With PET-OMat-S (machine-learned potential), we obtain for neutral antisite vanadium on the Al sublattice in intermetallic VCuAl (I4mm) (27-atom host supercell, chemical potentials taken from the elemental phases) a defect formation enthalpy ΔH_f of 0.55 eV.
With r²SCAN+rVV10, we obtain for L12 Co₃Ta (Pm3̄m) an electronic DOS in a window of about ±0.4 eV centered on the Fermi energy of 0.818 states/eV per atom.
Calculations on BaAgCuSb2 (P4/nmm) with PET-OMat-S (machine-learned potential) yield a lowest Γ-point phonon frequency excluding acoustic modes (imaginary reported as negative) of 24.05 cm^-1.
Calculations on LaAl2Si2 (Fmmm) with DFT-PBEsol yield a cell volume per atom of 18.8 A^3/atom.
With MACE-MPA-0 (machine-learned potential), we obtain for the rock-salt NpTe(110) surface (12.9-Å-thick slab) an E_surf of 0.80 J m⁻².
With DFT-PBEsol, we obtain for neutral antisite Ag on the Pt sublattice (AgPt) in intermetallic Pt₂AgSn₄ (R3̄m) (28-atom host supercell) an electronic DOS in a window of about ±0.4 eV centered on the Fermi energy of 0.366 states/eV per atom.
Calculations on calcium rhodium nickel silicide (CaRhNiSi₂) (I4̄m2) with MS-B86bl (remark: doubtful: it includes the strain energy of another functional's geometry) yield a formation energy of -0.71 eV atom⁻¹.
With DFT-r2SCAN, we obtain for Sc2AsTe (R-3m) a calculated electronic band gap of 0.00 eV.